1. Pb3Sn2Se4Te in R3m, (11-20) surface, 8.6 Å film: PET-MAD-S 1.6 (machine-learned potential) surface energy σ 0.23 J/m²